Calculated properties

MoNiSi2 (space group Cm) by PBEsol => formation energy from the elements -0.4 eV/atom
CuGePO (space group R3m) by r2SCAN => formation energy from the elements -0.5 eV/atom